According to r²SCAN, a dilute solid solution of iron in MoTc₂Si (space group Fm3̄m) has a heat of solution of iron on the technetium sublattice of 0.79 eV, a ΔH_sol(Fe on Tc site) at saturation of 0.81 eV and a volume change per Fe atom substituting for Tc of -3.5 Å3.